Calculated properties

At the PBEsol level, monoclinic Rb2 S3 Se1 Sr1 Zn2 (space group Cm) shows an energy of mixing from Rb2SrZn2S4 and Rb2SrZn2Se4 in the C2/m structure of -2.602 meV/atom.
At the revTPSS level, monoclinic Rb2 S2 Se2 Sr1 Zn2 (space group Cm) (remark: doubtful: it includes the strain energy of another functional's geometry) shows an energy of mixing from Rb2SrZn2S4 and Rb2SrZn2Se4 in the C2/m structure of 4.034 meV/atom.